DFT results

Ba2ZnTeO6 in Fm-3m / r2SCAN+rVV10 / net spin moment: 0.0 μB/atom
wurtzite BeS in P63mc, No. 186 / r2SCAN, of the electrons alone, at long wavelengths / index of refraction: 2.223 / birefringence: 0.023
PbZrSn5F16 in Cc, No. 9 / r2SCAN+rVV10 / formation energy from the elements: -2.8 eV/atom
GaSi2P in Pmm2 / r²SCAN / average electron effective mass: 0.36 m₀
Sc6FeTe2 in P-62m / r²SCAN / maximum local magnetic moment: 2.39 μ_B / saturation magnetization: 0.13 T / modulus of the electron spin polarization P(EF): 3 % / E(lowest non-FM order) − E(FM): 15.8 meV per magnetic atom
MgAg4 in I4/m, No. 87, compare: elements / PBEsol / PBEsol equilibrium volume: 16.91 Å³ per atom / PBEsol formation energy: -0.142 eV/atom
delafossite AgScO2 in R-3m, No. 166 / r²SCAN / electron density-of-states effective mass: 0.79 m₀ / smallest principal value of the conduction-band effective mass tensor: 0.31 m₀ / electron effective mass in the heaviest direction: 1.34 m₀ / splitting between the lowest and next conduction bands at the conduction band minimum: 2.15 eV / valence-band DOS effective mass: 4.05 m₀ / hole effective mass in the lightest direction: 0.82 m₀
KBC4N4 in I41/a, No. 88 / r2SCAN+rVV10 / crystallographic density Dx: 1.55 g/cc / E_compound − E_competing phases: 424 meV atom⁻¹ / E_coh per atom: 5.75 eV/atom; vs expt.: density 1.479 g/cm³ (tetragonal, calculated from X-ray cell)
BaPt2P2 in I4/mmm, No. 139, wavelength: 633, thickness: 10 / PBEsol, for the best-conducting or the mean polarisation / first plasmon energy Ep (best-conducting or mean polarisation): 14.25 eV
Tl2MgSe2 in P-4m2, No. 115 / DD-r2SCANH with spin-orbit coupling / smallest vertical gap relative to the band gap Eg, both from DD-r2SCANH: 0.81 eV
Rb3SeS2 in P-62m, No. 189 / r2SCAN+rVV10 / crystallographic density Dx: 3.13 g/cc / E_compound − E_competing phases: 11 meV atom⁻¹ / E_coh per atom: 2.99 eV/atom
Mg3Hg2In in Pmma, No. 51 / PBEsol / formation energy from the elements: -0.2 eV/atom
double perovskite Sr2MgMoO6 in I4/m, No. 87 / r2SCAN+U / formation energy from the elements: -2.9 eV/atom
Na3As-type Na3Sb / HSE06 / theoretical minimum direct band gap: 1.00 eV / theoretical band gap with SOC: 0.81 eV; vs expt.: band gap 1.1 eV (hexagonal, Na3As type, n-type)
LaTeCl in Pnma, No. 62 / a calculation of effective masses (r2SCAN on HSE06+D3's structure, without spin-orbit coupling) / average hole effective mass: 0.86 m₀ / electron density-of-states effective mass: 0.51 m₀ / smallest principal value of the conduction-band effective mass tensor: 0.41 m₀ / electron effective mass in the heaviest direction: 0.71 m₀ / splitting between the lowest and next conduction bands at the conduction band minimum: 0.96 eV / valence-band DOS effective mass: 1.02 m₀
BaPtBiAs in Cmcm, No. 63 / r2SCAN+rVV10 / crystallographic density Dx: 9.66 g/cc / E_compound − E_competing phases: 38 meV atom⁻¹ / E_coh per atom: 4.34 eV/atom / total density of states (TDOS) at EF: 0.38 per eV per atom